Q: What does HSE06-D3(BJ)//r²SCAN+rVV10 give for the etch step (*O)3SiCl + Cl2(g) → (*O)2SiCl2 + *OCl (Cl2 breaking the Si-O back bond) on α-cristobalite SiO2(101) slab terminated with Cl at an areal density of 4.9 nm⁻² (1.63 nm² cell) (remark: r2SCAN+rVV10 missed its lab check on barriers; a lower path may exist)?
A: The energy barrier from the adsorbed reactants to the transition state is 3.28 eV, the barrier height relative to the separated reactants is 3.00 eV, the Ea,rev is 0.79 eV and the Ea,overall (largest value of later-state energy minus earlier-state energy) is 3.28 eV.